r2SCAN+rVV10 predicts that NaKSe (Pnma, orthorhombic) has a density of 2.85 g/cc, an energy relative to the most stable decomposition products of -44 meV atom⁻¹ and an atomization energy per atom of 2.90 eV/atom.

PBE predicts that CaAg2O4 (I41/a, tetragonal) has a formation energy from the elements of -0.97 eV/atom.

HSE06 predicts that LaAlB2O6 (R32, rhombohedral) has a computed smallest valence-to-conduction band separation at the same k-point of 6.56 eV, a density of 4.44 g/cc and an energy relative to the most stable decomposition products of 84 meV atom⁻¹.

r2SCAN+rVV10 gives Ag3Pr2CsTe5 (Cmcm, orthorhombic) (remark: 4f levels left out) a computed band-gap energy of 1.17 eV.

PBEsol+DMFT at 600 K, paramagnetic predicts that RhNiSr2O6 (I4/m, tetragonal) (double counting: following, kelvin: 600) has a paramagnetic DMFT band gap of 0.4 eV, a DMFT long-time local moment along one axis in the paramagnetic state, maximum over sites of 2.2 μ_B and a maximum instantaneous local moment along a single axis (DMFT) of 2.59 μ_B.

r2SCAN predicts that CrOsO4 (Cmmm) has a formation energy from the elements of -1.67 eV/atom.

r2SCAN gives Rb2PtI6 (Fm-3m) a density of 5.09 g/cc, an energy relative to the most stable decomposition products of -51 meV atom⁻¹ and an atomization energy per atom of 2.56 eV/atom.

DD-r2SCANH predicts that AlCaLiF6 (R3, rhombohedral) has a bandgap difference (lowest direct − fundamental, DD-r2SCANH) of 0.03 eV.

r2SCAN gives VCr3CuS6 (R3, rhombohedral) an atomic volume of 16.2 Å³/atom.

In the lab, Mg2P2O7 (monoclinic, P21/c) shows a density of 3.06 g/cm³. r2SCAN gives β-Mg2P2O7 (C2/m) a density of 3.15 g/cc and an atomization energy per atom of 5.50 eV/atom.

r2SCAN predicts that Fe15Ta2Th2 (R-3m, rhombohedral) has a highest magnetic moment on any atom of 2.83 μ_B, a magnetisation μ_0M of 1.45 T, an absolute DOS spin polarization at E_F of 34 % and an energy change from FM to the most stable non-FM ordering of 184 meV per magnetic atom.

r2SCAN+rVV10 gives Ni3SrO6 (R3, rhombohedral) a formation energy from the elements of -1.44 eV/atom.

r2SCAN predicts that the (100) surface of Au3Al (Pm-3m) has a work function Φ of 4.96 eV.

r2SCAN+rVV10 predicts that TlOBr (Pmmn, orthorhombic) has a computed smallest valence-to-conduction band separation at the same k-point of 1.14 eV.

r2SCANh gives Ta3NiS6 (P6322, hexagonal) a density of 7.58 g/cc.

r2SCAN gives MnCuLiSe2 (P2/m, monoclinic) a density of 5.02 g/cc, an energy relative to the most stable decomposition products of 11 meV atom⁻¹ and an atomization energy per atom of 3.59 eV/atom.

PBE gives BiRbCs2F6 (Fm-3m, cubic) a net magnetic moment μ of 0.00 Bohr magnetons per atom.

r2SCAN+rVV10 gives BiSiS3 (P21/c) an atomic volume of 22.9 Å³/atom.

r2SCANh gives NaInSe2 (I-42d) a formation energy from the elements of -1.04 eV/atom.

r2SCAN+U predicts that FeK3O4 (Fmm2, orthorhombic) has a net magnetic moment μ of 0.00 Bohr magnetons per atom.

r2SCAN+D4 predicts that S18Cl2 (C2) has an atomic volume of 26.6 Å³/atom.

PBE predicts that Sn2TiO6 (P42/mnm, tetragonal) has an atomic volume of 11.9 Å³/atom.

r2SCAN+U predicts that Cs2InCrCl6 (Cmmm) has a net magnetic moment μ of 0.00 Bohr magnetons per atom.

G0W0 with the Bethe-Salpeter equation (from r2SCAN) gives SiPN3 (P21, monoclinic) (remark: estimated for the indirect exciton, with the direct one at 6.16 eV) a computed G0W0+BSE optical gap of 6.05 eV.